First-principles data

Calculations on Pt₅NiAs in P4/mmm, tetragonal with MACE-MPA-0 (machine-learned potential) yield a Voigt–Reuss–Hill shear modulus of 62.75 GPa, an E_VRH of 171.8 GPa, a VRH Poisson's ratio of 0.369, a longitudinal wave speed cL in a polycrystal of 4.238 km s⁻¹, a polycrystalline shear wave velocity of 1.933 km s⁻¹ and a Debye temperature from elastic constants of 259.2 K.
With PBEsol, we obtain for Cd₃PtGa₃Ge₂ in P6̄2m, hexagonal a formation energy from the elements of -0.07 eV atom⁻¹.